Crystal	Space group	Method	E_f [eV atom⁻¹]
W₂MoC₃	Cm	r2SCAN+SOC	-0.21